LAK on r²SCAN geometries predicts that an In atom (neighbours O at 2.13, 2.15, 2.17, 2.18, 2.22 and 2.45 Å; nearest metal In at 3.22 Å; 4.48 Å from the defect) at an O vacancy (charge +1; the missing O was bonded to 2 In and 1 Zn; nearest metals In at 2.0 Å, In at 2.0 Å, Zn at 2.2 Å, Zn at 3.1 Å and Ga at 3.1 Å) in low-density amorphous InGaZnO4 (5.24 g/cm³) (remark: not checked against measurements; a learned potential made the glass; the isotropic part lacks core polarization; this form is never the stable one in HSE06) has an isotropic ¹¹⁵In hyperfine coupling of 72.0 MHz, a principal ¹¹⁵In hyperfine value (smallest in size) of 70.2 MHz, a principal ¹¹⁵In hyperfine value (middle in size) of 70.6 MHz and a principal ¹¹⁵In hyperfine value (largest in size) of 75.3 MHz.
HSE06 gives As on Si's site in β-Si3N4 in P63/m (net spin 1 μB at charge -2 and 0 μB at charge -3) (remark: it has rearranged away from the named sites; one charge is never the lowest (negative U); such barriers missed their lab check, and real ones can be far lower) a classical capture barrier from the configuration-coordinate curves (electron capture at charge -2) of 0.01 eV and a Marcus capture barrier (electron capture at charge -2) of 0.01 eV.